Simulation summary

[r2SCAN] DyZr3N2 [P-3m1, trigonal] (remark: 4f levels left out): calculated band gap = 0.00 eV
[r2SCAN] MoTcP2 [P63/mmc, hexagonal]: net magnetic moment = 0.00 μB/atom
[r2SCAN] Sr5GeAs2 [Cmc21], no spin: calculated band gap = 0.06 eV
[SCAN] Mn3AlB [Pm-3m, cubic]: formation energy = -0.12 eV/atom
[r2SCAN+rVV10] BiNbSe4 [P3, trigonal] (remark: the magnetic order is undecided): largest atomic moment = 0.55 μB, magnetisation = 0.06 T, size of the spin polarisation at Fermi level = 66 %, lead of parallel spins over the best other order = 0.0 meV per magnetic atom
[r2SCAN+DMFT at 600 K with a fixed double counting] Fe4Rh3Pd [P4/mmm, tetragonal]: magnetic ions' share of the states at the poorer edge of the gap by DMFT, taken as 0 if there is no gap or a wide band sets it = 0.00 %, mean lasting moment of the Fe atoms by DMFT = 2.79 μB
[r2SCAN+rVV10] PtSnO [P4/nmm, tetragonal]: density = 12.06 g/cm³, energy above competing phases = 221 meV/atom, cohesive energy = 5.14 eV/atom, states at Fermi level = 0.14 per eV per atom
[r2SCAN] BeSiO3 [R-3, rhombohedral]: shear modulus = 61 GPa, Young's modulus = 156 GPa